Compound; Space group; Case; Theory; Remark; Result; observed
spinel Y2CdS4; Fd-3m; (001) biaxial strain, ε = -3%; DFT (PBEsol); doubtful; "mean clamped-ion dielectric constant 6.586; long-wavelength refractive index n_∞ averaged over polarisation directions 2.566"; -
rutile MgF2; P42/mnm; -; PBE+D3; -; mean clamped-ion dielectric constant 2.004; electronic permittivity 1.9 (rutile)